Calculated properties

rev-vdW-DF2//r²SCAN+rVV10 gives the etch step H(g) → H (on its neighbour O), with none of the surface's bonds parted, though O-Si is stretched to 2.3 Å (the first reaction of H• near the Si-O back bond of (*O)2(*S)SiF; S in place of one of the site's O neighbours) on α-cristobalite SiO2(101) with 4.9 single silanols per nm² (1.63 nm² cell) (remark: not checked against measurements) an E$_{ads}$ before reaction (negative = bound) of -0.08 eV and a ΔE from the separated reactants to the product of 0.52 eV.
HSE06-D3(BJ)//r²SCAN+rVV10 predicts that the etch step (*Ge)2GeCl2 + HF(g) → (*Ge)GeCl2F + *GeH (HF breaking the Ge-Ge back bond; once the site has reacted with 1 Cl2) on Cl-Ge(100) surface (2×1, 1 Cl on each dimer atom) (computational cell spanning 1.28 nm² in the surface plane) (remark: not checked against measurements; includes the strain of a crowded layer) has an adsorption energy E$_{ads}$ before reaction (negative = exothermic) of -0.24 eV and a reaction energy ΔE$_r$ (product relative to isolated reactants) of -0.58 eV.